At the PBEsol level, tetragonal ordered Al$_{0.5}$Ga$_{0.5}$P in #115 shows a frequency of the highest optical mode at Γ in the computed cell of 433.8 1/cm and a ΔE$_{mix}$ vs. F-43m AlP and F-43m GaP of 4.214 meV atom⁻¹. According to PET-OMat-S (machine-learned potential), trigonal Ga4 In8 N1 P1 Sb10 in #156 has a frequency of the highest optical mode at Γ in the computed cell of 539.8 1/cm. At the MACE-MPA-0 (machine-learned potential) level, Mg2SnZrO6 in I4/m shows a frequency of the highest optical mode at Γ in the computed cell of 866.7 1/cm. At the MACE-MPA-0 (machine-learned potential) level, tetragonal Nb1 O12 Sn1 Sr4 Ti2 in #139 shows a frequency of the highest optical mode at Γ in the computed cell of 722.5 1/cm and a ΔE$_{mix}$ vs. P4/mmm Sr$_2$TiSnO$_6$ and P4/mmm Sr$_2$TiNbO$_6$ of -15.47 meV atom⁻¹. At the bond-order (force field) level, cubic ordered Zn$_{0.25}$Cd$_{0.75}$Te in #215 shows a frequency of the highest optical mode at Γ in the computed cell of 219.9 1/cm and a ΔE$_{mix}$ vs. F-43m ZnTe and F-43m CdTe of 10.14 meV atom⁻¹. At the PBEsol level, monoclinic As2 Ga3 In2 N3 in #5 shows a frequency of the highest optical mode at Γ in the computed cell of 570.5 1/cm and a ΔE$_{mix}$ vs. C2 In$_2$Ga$_3$As$_5$ and C2 In$_2$Ga$_3$N$_5$ of 130.0 meV atom⁻¹. At the PET-OMat-S (machine-learned potential) level, orthorhombic C3 Ge1 Pb2 Si2 in #42 (remark: doubtful: it relaxed to a cell whose proportions differ from the given one's by over 8%) shows a frequency of the highest optical mode at Γ in the computed cell of 827.1 1/cm and a ΔE$_{mix}$ vs. P-4m2 PbSiGe$_2$ and P-4m2 PbSiC$_2$ of 123.4 meV atom⁻¹. At the PBEsol level, monoclinic Al3 As3 Ga2 In1 P3 in #8 shows a frequency of the highest optical mode at Γ in the computed cell of 417.1 1/cm, a ΔE$_{mix}$ vs. R3m AlGaPAs and R3m AlInPAs of -3.010 meV atom⁻¹ and an orientationally averaged effective hole mass (harmonic average) of 0.217 m_e. At the PBEsol level, Pb4Se3S in Pm-3m shows a frequency of the highest optical mode at Γ in the computed cell of 97.86 1/cm. At the PBE level, cubic ordered Mg$_{0.25}$Cd$_{0.75}$S in #221 shows a frequency of the highest optical mode at Γ in the computed cell of 246.4 1/cm and a ΔE$_{mix}$ vs. Fm-3m CdS and Fm-3m MgS of 20.39 meV atom⁻¹. According to r²SCAN, Mo2WO9 in Cmmm has a frequency of the highest optical mode at Γ in the computed cell of 958.7 1/cm. At the PET-MAD-S 1.6+D3(BJ) (machine-learned potential) level, monoclinic ordered Sb$_2$Te$_{1.25}$S$_{1.75}$ in #6 shows a frequency of the highest optical mode at Γ in the computed cell of 321.1 1/cm. At the PBEsol level, monoclinic ordered In$_{0.25}$Al$_{0.75}$As$_{0.75}$Sb$_{0.25}$ in #8 shows a frequency of the highest optical mode at Γ in the computed cell of 351.0 1/cm. According to PBE, chalcopyrite zinc silicon phosphide in #122 has a frequency of the highest optical mode at Γ in the computed cell of 469.9 1/cm. At the MACE-MPA-0+D3(BJ) (machine-learned potential) level, LaScY2O6 in Cm shows a frequency of the highest optical mode at Γ in the computed cell of 587.9 1/cm. According to r²SCAN, orthorhombic ordered Hf$_{0.5}$Zr$_{0.5}$SiS in #74 has a frequency of the highest optical mode at Γ in the computed cell of 408.5 1/cm and a ΔE$_{mix}$ vs. P4/nmm ZrSiS and P4/nmm HfSiS of 0.864 meV atom⁻¹.